DFT results

According to ωB97M-V/SMD//B3LYP-D4, the second intermediate (Int2) for OH⁻ attack on SiH₂(GeH₃)-GeH₃ (a cluster representing SiGe) leading to Si–Ge bond rupture in water (1 further explicit water, etchant at 1 mol/L, associative path; at this point: with the bond broken and a new group on the center) has an IAO charge on the central Si atom of 0.90 e, a leaving Ge atom charge (IAO) of -0.41 e and a Wiberg bond index (WBI) for the new Si-O bond of 0.77.
At the r2SCAN ΔSCF on r2SCAN+rVV10 geometries level, a surface Hf atom (bonded to 6 O and H; 3.0 Å below the adsorbate-free surface's top heavy atom) beside intact adsorbed SiH3Cl on a-HfO₂ with OH coverage of 6.7 nm⁻² (coverage 0.84 per nm²) (remark: its lab check passed, but had no case like this; one small patch, and a learned potential made the glass; its calibration, in a metal, may not carry over; at best metastable, as a reacted form is lower; less sure for a transition metal in a compound) shows a Hf 4f7/2 BE (vs. E_vac of the adsorbate-free surface, one-point calibration to experiment) of 20.79 eV.
At the PBEsol on HSE06 geometries level, a hydrogen–carbon defect pair (Hᵢ–C_Ge) in Ge (at the measured lattice, charge 0, spin 1/2, about C3v symmetry, nucleus: Ge with 4 Ge at 2.43 to 2.45 Å, 3.78 Å from the atom with the most spin, mean of 3 alike) shows a ∫(ρ↑ − ρ↓) dV over the atom's Voronoi cell of 0.033 electrons.
At the RPBE on r2SCAN geometries level, a gallium interstitial defect in IrSi in Pnma (remark: not checked against measurements; it pushes an atom of Si off its site) shows a heat of solution of Ga from bulk gallium of 1.94 eV.
According to r2SCAN+rVV10, the etch step CHF3(g) → CHF2 (on 1 O and 1 Ru) + F (on 1 Ru) (CHF3 breaking its C-F bond) on bare RuO2(110) (1.18 nm² cell) (remark: r2SCAN+rVV10's magnetism here may be an artefact) has a zero-point energy contribution to the activation energy from the adsorbed state of -0.08 eV, a zero-point vibrational energy correction to the TS energy, with separated reactants as the zero of energy of -0.04 eV, a change in zero-point energy on adsorption, before reaction of 0.04 eV and a ZPE correction to the reaction energy (separated reactants → product) of 0.03 eV.
According to rev-vdW-DF2, the reaction Rh(acac)(cod)* + O* → Rh(cod)* + CH3C(O)2CHC(CH3)O* on Rh(211) precovered with 7.9 O per nm² (1.78 nm² cell, acac: acetylacetonate, cod: 1,5-cyclooctadiene) (remark: this method missed its lab check on clean surfaces' barriers; the surface itself rearranges; the layer rearranges into a higher form than its reference, and a lower one may exist; only an estimate, as no saddle converged) has a transition-state energy relative to the separately adsorbed reactants of 1.64 eV.
According to ωB97M-V/SMD//B3LYP-D4, neutral aqueous hydrolysis of NbO(OH)₂–ONbO(OH)₂ (a cluster mimicking Nb₂O₅) at the Nb–O bond (3 further explicit waters, in pure water, hydrolysis) (remark: this method missed its lab check; the metal has fewer neighbors than in many solids, so may react far more easily than its film; the metal may hold too few waters; ωB97M-V's barriers on metals are below measured ones; forms with a further bridge, which can be much lower, were left out) has a gas-phase electronic energy component of the Gibbs free energy of activation at 25 °C of 59.1 kJ/mol, a continuum solvation contribution to the Gibbs energy of activation at 25 °C of -17.0 kJ/mol, a zero-point correction to the Gibbs free energy barrier at 25 °C of -2.1 kJ/mol, a finite-temperature enthalpy correction to the Gibbs free energy barrier (without ZPVE) at 25 °C of -3.4 kJ/mol and a −TΔS‡ at 25 °C of 5.8 kJ/mol.
At the HISS level, a molybdenum-for-gallium substitution in GaAs (net spin 1 μB at charge 0 and 0 μB at charge -1) (remark: the spin is unsure) shows a total mass-weighted distortion ΔQ (0/-1) of 1.04 amu^½ Å and a largest atomic displacement between the 0 and -1 charge states of 0.03 Å.
At the ωB97M-V//ωB97X-D3(BJ) level, the reactant complex of the gas-phase abstraction Ru(C2H5)Cp(CO)2 + Br → Ru(CH3CH)Cp(CO)2 + HBr (doublet) (remark: not checked against measurements) shows an enthalpy change from the free reactants at 298 K of -63.3 kJ/mol.
At the TASK level, interstitial H near the interface of pseudomorphic In0.5Ga0.5As on InP(001) (7.0 Å into the InP from interface 1, bonded to 1 P at charge +1, bonded to 1 In at charge -1) (remark: one site in one model; one charge is only metastable; its depth differs with its charge; the same calculation in HSE06 missed its lab check) shows a thermodynamic charge transition level ε(+1/0) referenced to the In₀.₅Ga₀.₅As valence band maximum of 1.12 eV.
At the hybrid DFT (HSE06) level, a tin–boron defect pair (Sn_C–B_C) in C in Fd3̄m (in its lowest form at each charge) shows a (0/+1) thermodynamic transition level above the valence band edge of 1.28 eV, a rate of change with pressure of ET − EV for the (+1/0) level of 5 meV/GPa and a pressure dependence of the (+1/0) level depth below EC, d(EC − ET)/dP of 0 meV/GPa.
According to transition-state theory on HSE06-D3(BJ)//r2SCAN+rVV10 with a ωB97M-V cluster correction, the reaction O-SnCl3* + NH3 → O-SnCl2(NH2)* + HCl (co-reactant's ligand exchange; following O-H* + SnCl4 → O-SnCl3* + HCl; the grafted Sn is bonded to one O of the surface) on α-cristobalite SiO2(101) with 4.9 single silanols per nm² (1.63 nm² cell) (remark: r2SCAN+rVV10 missed its lab check on barriers; a lower path may exist; the products lie above the transition state) has a common logarithm of the reaction rate in s⁻¹ per open site under 1 Torr of reactant gas at 400 °C of 0.6, a log10 k for the surface reaction of the adsorbed reactant (k in s⁻¹, 100 °C) of -6.0, a log10 k for the surface reaction of the adsorbed reactant (k in s⁻¹, 200 °C) of -2.2, a log10 k for the surface reaction of the adsorbed reactant (k in s⁻¹, 300 °C) of 0.2 and a log10 k for the surface reaction of the adsorbed reactant (k in s⁻¹, 400 °C) of 2.0.